Simulation summary

We ran r2SCAN on alpha-Sn in Fd-3m (remark: doubtful: it includes the strain energy of another functional's geometry) and found that its energy relative to the β-tin structure is -124.2 meV/atom.
We ran PET-OMat-S (machine-learned potential) on AuCu3-type LuGa3 (+4.5% uniaxial strain along [111], other dimensions held) and found that its energy relative to the unstrained cell is 11.82 meV/atom and its uniaxial stress, positive in tension is 4.123 GPa.